gaseous Ni(PF3)4⁻, doublet, anion of: tetrakis(trifluorophosphine)nickel
functional: ωB97X-D3(BJ)
length of the shortest bond between central Ni and ligand P: 2.048 Å
center-to-ligand d$_{max}$(Ni–P): 2.248 Å
minimum bond angle θ(P–Ni–P): 103 deg
widest angle at nickel between two Ni–P bonds: 114 deg